{"compound": "O₄ScTa", "space_group": "Cmc2₁", "system": "external pressure of 15 GPa", "method": "DFT (r2SCAN)", "atomic volume [Å³/atom]": 11}
{"compound": "Mg₂O₃Zn", "space_group": "P3̄m1", "system": "-2% [0001] uniaxial strain", "method": "rigid-ion Morse (force field)", "strain energy E_s [meV/atom]": 3.201, "σ (uniaxial, tension positive) [GPa]": -5.409}
{"compound": "GeO₈Ti₂Zr", "space_group": "Cm", "system": "+1.5% shear deformation between [100] and [010]", "method": "DFT-LDA", "remark": "doubtful", "hole effective mass (harmonic mean over directions) [m_e]": 2.306}
{"compound": "PtTe₄V", "space_group": "P2/m", "method": "LAK", "density of states within about 0.2 eV of the Fermi energy [states/eV per atom]": 0.398, "DOS spin polarization near E_F [%]": 18.20, "maximum site-projected spin moment [Bohr magnetons]": 1.861}
{"compound": "Fe₄PdRu", "space_group": "Cmme", "system": "biaxially strained by +2.4% in the (001) plane", "method": "DFT (PBE)", "atomic volume [Å³/atom]": 13}
{"compound": "BN", "space_group": "F4̄3m", "method": "DFT (PBE)", "remark": "doubtful: it includes the strain energy of another functional's geometry", "energy per atom referenced to the P63/mmc structure [meV/atom]": 56.75}
{"compound": "chalcopyrite GaLiTe₂", "method": "DFT (PBE)", "CBM effective mass [m_e]": 0.24}
{"compound": "Fe3NiB2", "space_group": "Cmcm", "system": "-2% biaxial strain in the (001) plane", "method": "DFT (PBEsol)", "magnetic moment per atom [μB/atom]": 0.9}